Calculated properties

Task: estimate the PBEsol result for Hf4CN3 (space group Cmmm, orthorhombic) (+1.5% [100] uniaxial strain).
Answer: calculated E_gap 0.00 eV

Task: estimate the HSE06 result for a two-dimensional crystal of SnS2.
Answer: calculated E_gap 2.37 eV

Task: estimate the HSE06@PBE result for Al5P4As (space group Imm2, orthorhombic) (-3% [100] uniaxial strain).
Answer: calculated E_gap 1.79 eV

Q: What does PBEsol give for Cu2FeSiTe4 (space group Fmm2)?
A: The calculated E_gap is 0.00 eV.

Q: What does r²SCAN+D3(BJ) give for Sn2ZnO3 (space group Cmm2, orthorhombic) (under 3 GPa)?
A: The calculated E_gap is 0.31 eV.

Task: estimate the PBEsol result for Mg2SbCl (space group R3m, rhombohedral).
Answer: calculated E_gap 0.55 eV

Q: What does HSE06@PBE give for LaOCl (space group P4/nmm, tetragonal)?
A: The calculated E_gap is 6.05 eV.

Q: What does PBEsol give for Ga3AlN3P (space group P3m1, trigonal) (+1.5% [11-20]/[1-100] shear strain)?
A: The calculated E_gap is 0.00 eV.

Task: estimate the HSE06 result for Li3Fe3NiO8 (space group R-3m, rhombohedral).
Answer: calculated E_gap 1.96 eV

Measurements on GeTe (R3m) at ambient pressure find an optical gap of 0.5 eV.
Q: What does PBEsol0 give for alpha-GeTe (space group R3m, rhombohedral) (under 6 GPa) (remark: doubtful: the k-points may have missed a band edge, or a crossing of bands)?
A: The calculated E_gap is 0.98 eV.

Q: What does GW (G0W0 from PBE) give for Ga2CS (space group R3m, rhombohedral)?
A: The calculated E_gap is 1.43 eV.

Task: estimate the GFN1-xTB (tight binding) result for Ti2Pt3Se10 (space group P-3m1, trigonal).
Answer: calculated E_gap 0.00 eV

Task: estimate the r²SCAN result for Ti4Si3Ge (space group Cmmm, orthorhombic) (+3.6% [010]/[001] shear strain).
Answer: calculated E_gap 0.00 eV

Task: estimate the r²SCAN+rVV10 result for Cs3Bi2 (space group C2/c).
Answer: calculated E_gap 0.00 eV

Q: What does B3LYP give for NbVO5 (space group Cm, monoclinic) (under 16 GPa)?
A: The calculated E_gap is 3.18 eV.

In experiments on SiC (P63mc), the band gap is 3.1 eV (4H, 298 K).
Task: estimate the SCAN result for 4H-SiC (space group P63mc, hexagonal).
Answer: calculated E_gap 2.58 eV